First-principles data

[PET-OMat-S (machine-learned potential)] Mn2Fe2Co3Ni9 [Pmm2, #25]: E_f = -0.06 eV/atom
[DFT-LDA] Ta5CdSe12 [P31m, #157], large pair separation: density of states N(E) averaged over approximately EF ± 0.4 eV = 0.526 states/eV per atom